* an O vacancy with added 2 F near the interface of SiO2 on Si(001) (model 2), 5.2 Å into the amorphous SiO2 from interface 1: HSE06 hybrid DFT (remark: one site in one model; not checked against measurements) binding energy (positive if bound) relative to 2 separate atoms of interstitial F 5.4 Å into the amorphous SiO2 (Fermi level at the VBM of Si) 6.27 eV, binding energy (positive if bound) relative to 2 separate atoms of interstitial F 5.4 Å into the amorphous SiO2 (Fermi level at mid-gap of Si) 5.15 eV, binding energy (positive if bound) relative to 2 separate atoms of interstitial F 5.4 Å into the amorphous SiO2 (Fermi level at the CBM of Si) 4.02 eV